Computed values

Compound  Space group  Theory  E$_f$ [eV atom⁻¹]
NaCuO$_2$  C2/m, #12  HSEsol  -1.00
K$_3$Al$_2$As$_3$  P2$_1$/m, #11  r2SCAN meta-GGA  -0.73
Sc$_5$PTe$_4$  R$\bar{3}$m, #166  r2SCAN+rVV10  -1.40
TiVO$_3$  R3c, #161  r2SCAN meta-GGA  -2.98
DyCdIn  P$\bar{6}$2m, #189  r2SCAN meta-GGA  -0.53
ScZrN$_2$  R$\bar{3}$m, #166  r2SCAN meta-GGA  -2.10
In$_3$AlN$_4$  Cm, #8  r2SCANh  -0.42
Hg8Cd7RuTe8Se8  P1  r2SCAN+rVV10  -0.31